## Sc5AgPb3 (No. 193), (0001) surface plane
DFT-r2SCAN results
WF: 3.22 eV

## KBiO3 (No. 182)
r2SCAN+rVV10 results
net magnetization: 0.00 Bohr magnetons per atom

## NaCuO2 (Cmcm)
DFT-r2SCAN results
area-averaged γ of the equilibrium crystal shape (ECS): 0.45 J/m2
fraction of the Wulff shape covered by the predominant {hkl} family: 69 %
flatness of the minimum-surface-energy crystal shape: 2.25
elongation of the equilibrium crystal habit: 1.94
particle sphericity from the Wulff construction: 0.72
ΔEf (5 nm particle): -1.089 eV per atom

## Sr2GdOsO6 (No. 12)
DFT-r2SCAN results
bulk elastic modulus: 148 GPa

## wurtzite AlAs (P63mc)
HSE06 with spin-orbit coupling where it matters, at 300 K results
hole density-of-states effective mass (HSE06): 0.57 mₑ

## TaMoSe2S2 (No. 13)
DFT-r2SCAN results
remark: the magnetic order is undecided
maximum atomic magnetic moment μ_max: 0.25 μ_B
net magnetization: 0.00 T
spin polarization ratio at the Fermi energy (absolute value): 0.00 %
energy of the lowest non-ferromagnetic order relative to the ferromagnetic state: -1 meV per magnetic atom

## Mg4Sc5In3S16 (R-3m), (10-14) surface
r2SCAN+rVV10 results
ionization potential: 6.08 eV

## ZrCoSi (Pnma), (210) surface
DFT-r2SCAN results
WF: 4.22 eV

## BaSr9Be4Ti2N12 (No. 129)
DFT-HSE06 results
computed bandgap: 1.58 eV

## wolframite InNbO4
r2SCANh results
net magnetization: 0.00 Bohr magnetons per atom

## Sr8ZnIn14GeSe16S16 (No. 6)
HSEsol results
computed bandgap: 2.51 eV

## In2TeSe4 (No. 87)
r2SCAN+rVV10 results
net magnetization: 0.00 Bohr magnetons per atom

## FeGa (No. 123), (2 0 1) surface plane
DFT-r2SCAN results
surface energy: 1.40 J/m2

## Ga4Sb3As (No. 121)
the study of doping limits (r2SCAN+rVV10, against HSE06's band edges) results
n-type doping limit below the conduction band minimum: -0.25 eV
p-type doping limit relative to the valence band maximum: -0.84 eV

## Ba5Fe5In2(SO4)12 (No. 2)
r2SCAN+U results
remark: the magnetic order is undecided
net magnetization: 0.06 Bohr magnetons per atom

## Mg5Cd3Hf4O16 (C2), gap: HSE06, wavelength: 589, thickness: 500
r2SCAN+rVV10 with independent particles and HSE06's gap, at 589 nm results
refractive index n at 589 nm (below the direct band gap): 1.92
birefringence Δn at 589 nm for a photon energy below the direct gap: 0.009